Ga-for-Si substitution on the amorphous side of the Ti0.33(Si,Ge)0.67/Si0.5Ge0.5 junction (sample 4, site 7, local environment: 4 Ti, 2 Ge, 2 Si) by HSE06 + spin-orbit coupling => segregation energy from the bulk -0.616 eV, shift of the electron barrier 0.00839 eV